{"compound": "methylated amorphous SiO2 (a model of SiOCH), with 2.8 Si-CH3 and 1.4 OH per nm²", "system": "full inhibitor layer of aniline (bound by aniline → C6H6N* + H*, opening a bond of the surface), 1.45 nm² cell, 4.1 molecules per nm²", "method": "rev-vdW-DF2//r2SCAN+rVV10", "remark": "r2SCAN+rVV10 missed its lab check on layers' densities and losses; one patch of a glass that a learned potential made; sensitive to the site; the layer with a gap isn't in its best packing; the slab may have a lower form; this layer may not form", "reaction energy of putting back the most weakly held molecule [eV]": -0.52}